LC-ωPBE-D3(BJ)/SMD//B3LYP-D4 run on HF-mediated Si–N bond cleavage in the SiF3-NHSiH3 cluster model of SiN_x in water, explicit solvation by 2 further H2O, 1 mol dm⁻³ etchant, by an associative mechanism (remark: this method missed its lab check) finished: Gibbs energy of the product complex relative to the separated reactants (25 °C) = -56.2 kJ/mol
PBE0-D3(BJ)/SMD//B3LYP-D4 run on Ge-Ge bond cleavage in Ge(GeH3)(OH)2-GeH3 (a cluster model of germanium) by OH⁻ in aqueous solution, no extra explicit H2O, [etchant] = 1 M, associative mechanism (remark: this method missed its lab check; with so few waters the separated reactants lie too high, so the etchant seems too reactive) finished: Gibbs energy of the product complex relative to the separated reactants (25 °C) = -22.9 kJ/mol
r2SCAN-D4/SMD//B3LYP-D4 run on the aqueous cleavage of the Sn-O bond of Sn(OH)3-OSn(OH)2CH3 (a cluster model of a tin-oxo resist) by water, 3 further explicit waters, in pure water, hydrolysis (remark: this method missed its lab check; includes the metal's uptake of water; the metal may hold too few waters; forms with a further bridge, which can be much lower, were left out) finished: Gibbs energy of the product complex relative to the separated reactants (25 °C) = -51.8 kJ/mol
ωB97M-V/SMD//B3LYP-D4 run on the aqueous cleavage of the In-O bond of InF2(H2O)-OIn(OH)2(H2O) (a cluster model of In2O3) by HF with H3O⁺, 3 further explicit waters, etchant at 1 mol/L, its parts already together, a path on which the metal first binds the new group (remark: this method missed its lab check; includes the metal's uptake of water; the metal may hold too few waters; forms with a further bridge, which can be much lower, were left out) finished: Gibbs energy of the product complex relative to the separated reactants (25 °C) = -137.2 kJ/mol
PBE0-D3(BJ)/SMD//B3LYP-D4 run on aqueous-phase Br2 oxidation of the Ge-H bond in the GeH(GeH3)2-H cluster model of Ge, oxidation by a one-step mechanism, 1 mol dm⁻³ etchant, 3 explicit water molecules added (remark: this method missed its lab check) finished: Gibbs energy of the product complex relative to the separated reactants (25 °C) = -212.3 kJ/mol
ωB97M-V/SMD//B3LYP-D4 run on Hf-O bond breaking by HF(aq) in HfO2 modeled as a Hf(OH)3-OHf(OH)3 cluster, pathway with the entering group first bound to the metal, at 1 M etchant with 4 more explicit waters (remark: this method missed its lab check; includes the metal's uptake of water; the metal may hold too few waters; forms with a further bridge, which can be much lower, were left out) finished: Gibbs energy of the product complex relative to the separated reactants (25 °C) = -143.3 kJ/mol
ωB97M-V/C-PCM//B3LYP-D4 run on Si-O bond breaking by HF(aq) in SiO2 modeled as a Si(OH)3-OSi(OH)2F cluster, explicit solvation by 3 further H2O, 1 mol dm⁻³ etchant, by an associative mechanism (remark: this method missed its lab check) finished: Gibbs energy of the product complex relative to the separated reactants (25 °C) = 4.4 kJ/mol
r2SCAN-D4/SMD//B3LYP-D4 run on H3O⁺-assisted Si–O bond scission of Si(OH)F2-OH by aqueous H3PO4, 3 additional explicit water molecules, 1 M preassociated etchant, associative pathway (remark: this method missed its lab check) finished: Gibbs energy of the product complex relative to the separated reactants (25 °C) = 24.9 kJ/mol
ωB97M-V/SMD//B3LYP-D4 run on Ge-O bond breaking by acid hydrolysis (H3O⁺, aqueous) in the Ge(OH)3-OGe(OH)3 cluster model of GeO2, microsolvated with 1 extra H2O, 1 mol·L⁻¹ etchant, associative (via adduct) (remark: this method missed its lab check; with so few waters the separated reactants lie too high, so the etchant seems too reactive) finished: Gibbs energy of the product complex relative to the separated reactants (25 °C) = 28.1 kJ/mol
ωB97M-V/SMD//B3LYP-D4 run on the aqueous cleavage of the In-O bond of [In(OH)3-OSi(OH)3]⁻ (a cluster model of a silicate of In) by OH⁻, 3 further explicit waters, etchant at 1 mol/L, hydrolysis (remark: this method missed its lab check; continuum solvation is poor at so high a charge; includes the metal's uptake of water; the metal may hold too few waters; forms with a further bridge, which can be much lower, were left out) finished: Gibbs energy of the product complex relative to the separated reactants (25 °C) = 2.6 kJ/mol
LC-ωPBE-D3(BJ)/SMD//B3LYP-D4 run on H3O⁺-assisted cleavage of the Ta–O bond by HF in water for the TaO(OH)2-OTaO(OH)2 cluster model of Ta2O5, explicit solvation by 3 extra waters, 1 molar etchant in preassociated form, bond from metal to entering group formed first (remark: this method missed its lab check; includes the metal's uptake of water; the metal may hold too few waters; forms with a further bridge, which can be much lower, were left out) finished: Gibbs energy of the product complex relative to the separated reactants (25 °C) = -129.1 kJ/mol
PBE0-D3(BJ)/SMD//B3LYP-D4 run on Si-O bond breaking by HF(aq) in SiO2 modeled as a SiF3-OSiH3 cluster, explicit solvation by 2 further H2O, 1 mol dm⁻³ etchant, by an associative mechanism (remark: this method missed its lab check) finished: Gibbs energy of the product complex relative to the separated reactants (25 °C) = 22.4 kJ/mol